Calculated properties

crystal & space group & case & theory & calculated band gap [eV] \\
\hline
Ti2PtS2Se4 & P3m1 & - & GAM & 0.00 \\
ordered In2STe1.5Se0.5 & P1 & biaxially strained by -2% in the (010) plane & WC & 0.88 \\